Simulation summary

Crystal & Space group & Theory & Maximum local spin moment [Bohr magnetons] \\
\hline
NaV3S2O14 & R32 & PBE+U & 0.000 \\